Simulation summary

MoTe6W2 [P3m1] was studied in r2SCAN and r2SCAN+rVV10, where its largest n3r equals 6.41 pm/V and its largest n3r over the permittivity along the field equals 0.93 pm/V.